an O vacancy near the interface of SiO2 on Si(001) (model 3), 5.7 Å into the amorphous SiO2 from interface 1, total charge 0, reaction: Si-Si + a free H atom → Si• + H-Si, or a bridge of H | r2SCAN+rVV10 + transition-state theory with a kT/h prefactor (remark: one path at one site in one model; not checked against measurements) | log10 of the zero-point-corrected reverse rate per second (at 125 °C): -6.0 | log10 of the zero-point-corrected reverse rate per second (at 400 °C): 1.9
V_O near an interface of the Al-doped HfO2/SiO2/Si(001) stack, 0.8 Å into the amorphous SiO2 from interface 2, the first interface of SiO2 with HfO2, total charge 0, reaction: Si-Si + a free H atom → Si• + H-Si, or a bridge of H | r2SCAN+rVV10 + transition-state theory with a kT/h prefactor (remark: one path at one site in one model; may include a change elsewhere in the stack; not checked against measurements) | log10 of the zero-point-corrected reverse rate per second (at 125 °C): 3.8 | log10 of the zero-point-corrected reverse rate per second (at 400 °C): 7.7
an O vacancy near the interface of SiO2 on the polar faces of 4H-SiC, 3.5 Å into the amorphous SiO2 from interface 1, the Si face, (0001), of 4H-SiC against SiO2, total charge 0, reaction: Si-Si + a free H atom → Si• + H-Si, or a bridge of H | LC-ωPBE + transition-state theory with a kT/h prefactor (remark: one path at one site in one model; the products have a lower arrangement; not checked against measurements) | log10 of the zero-point-corrected reverse rate per second (at 125 °C): -12.1 | log10 of the zero-point-corrected reverse rate per second (at 400 °C): -1.7
a Ge dangling bond (backed by two Si and one Ge) near the interface of SiO2 on relaxed Si0.5Ge0.5(001), 0.5 Å into the Si0.5Ge0.5 from interface 2, total charge +1, reaction: Ge-H → bare Ge + H in a nearby bond | HSE06 + transition-state theory with a kT/h prefactor (remark: one path at one site in one model; the products have a lower arrangement; this method missed its lab check) | log10 of the zero-point-corrected reverse rate per second (at 125 °C): 6.7 | log10 of the zero-point-corrected reverse rate per second (at 400 °C): 9.5
a Ge dangling bond (backed by three Si) near the interface of SiO2 on relaxed Si0.75Ge0.25(001), 0.5 Å into the Si0.75Ge0.25 from interface 2, total charge 0, reaction: Ge• + HF → Ge-F + H | RPBE + transition-state theory with a kT/h prefactor (remark: one path at one site in one model; the released atom ends up bonded, not free; the products have a lower arrangement; not checked against measurements) | log10 of the zero-point-corrected reverse rate per second (at 125 °C): -0.9 | log10 of the zero-point-corrected reverse rate per second (at 400 °C): 5.0